Simulation summary

Compound, Symmetry, Theory, Result
Mg₆Ir₁₁B₆, No. 47, DFT-r2SCAN, average Mg Bader charge 1.63 e; average Ir Bader charge -0.96 e; average B Bader charge 0.12 e
C24H32CuN8O4S2, P-1, r²SCAN+rVV10, hole mass parallel to the c-axis 4.3 mₑ; hole effective mass mh* at 14° from the b* axis 40 mₑ
BaAg₂SiSe₂S₂, No. 5, r²SCAN+rVV10, V/N 24 A^3/atom
palladium diarsenide (PdAs₂), No. 58, DFT-r2SCAN, mean imaginary part of the interband dielectric function from 800 to 2500 nm 27